Simulation summary

Compound, Space group, Method, Remark, Onset of direct absorption at 1 per μm [eV], Computed onset above band gap [eV], Onset of direct absorption at 10 per μm [eV], Direct absorption at 589 nm [per μm], Efficiency of an ideal solar cell 0.5 μm thick by direct absorption [%]
RbV3O8, P21/m, r²SCAN shifted to the HSE06 gap, -, 3.61, 0.15, 3.66, 0.00, 0.8
CsSb2F11, #14, r²SCAN shifted to the HSE06 gap, -, 7.54, 0.34, 7.84, 0.00, 0.0
KUO(PO4), #15, r²SCAN+U shifted to the HSE06 gap, -, 4.34, 0.80, 6.19, 0.00, 0.2
FeAs3O9, #9, r²SCAN+U shifted to the HSE06 gap, -, 4.30, 0.11, 4.76, 0.00, 0.0
CaBiO3, #146, r²SCAN shifted to the HSE06 gap, -, 3.26, 0.18, 3.26, 0.00, 2.0
TbBr2Cl, #12, r²SCAN+rVV10 shifted to the HSE06 gap, 4f levels left out, 5.30, 0.29, 5.54, 0.00, 0.0
Sr2Hf3O8, #12, r²SCAN shifted to the HSE06 gap, -, 6.22, 0.27, 6.38, 0.00, 0.0
Tl2SnCl2F4, #12, r²SCAN+rVV10 shifted to the HSE06 gap, -, 4.80, 0.44, 5.17, 0.00, 0.0
BaCd(CO3)2, R-3, r²SCAN shifted to the HSE06 gap, -, 6.01, 0.55, 6.96, 0.00, 0.0
NaMnCrCl6, #163, r²SCAN+U shifted to the HSE06 gap, -, 3.39, 0.07, 3.50, 0.00, 1.1
C18H16FN, #2, r²SCAN+rVV10 shifted to the HSE06 gap, -, 4.09, 0.00, 4.37, 0.00, 0.0
Sr6Bi2Ga12O27, #146, r²SCAN shifted to the HSE06 gap, -, 4.81, 0.36, 4.88, 0.00, 0.0
HfSnO4, #109, r²SCAN shifted to the HSE06 gap, -, 4.69, 0.63, 5.67, 0.00, 0.0
(NO2)SbF6, #65, r²SCAN+rVV10 shifted to the HSE06 gap, -, 6.29, 0.20, 6.38, 0.00, 0.0
Cs3LaSb2O6, #164, r²SCAN shifted to the HSE06 gap, -, 4.07, 0.02, 4.24, 0.00, 0.0
BiZnF5, #15, r²SCAN shifted to the HSE06 gap, -, 5.52, 0.11, 5.73, 0.00, 0.0
AgGe2BO6, C2/c, r²SCAN shifted to the HSE06 gap, -, 4.53, 0.96, 5.94, 0.00, 0.1
C3H3IO2, Cmce, r²SCAN+rVV10 shifted to the HSE06 gap, -, 3.62, 0.02, 3.78, 0.00, 0.8
C4H16As2N2O8, #14, r²SCAN+rVV10 shifted to the HSE06 gap, -, 6.75, 0.32, 7.32, 0.00, 0.0
MnH2Cl4, #12, r²SCAN+U+rVV10 shifted to the HSE06 gap, -, 5.36, 0.71, 6.54, 0.00, 0.0
C13H13N3O6, #2, r²SCAN+rVV10 shifted to the HSE06 gap, -, 3.95, 0.07, 4.45, 0.00, 0.0
C2H6Cd, #14, r²SCAN+rVV10 shifted to the HSE06 gap, -, 4.90, 0.13, 5.07, 0.00, 0.0
CoC2O4·2H2O, C2/c, r²SCAN+U+rVV10 shifted to the HSE06 gap, -, 4.16, 0.09, 5.83, 0.00, 0.0
C9H13N5O3, #2, r²SCAN+rVV10 shifted to the HSE06 gap, -, 4.25, 0.06, 4.35, 0.00, 0.0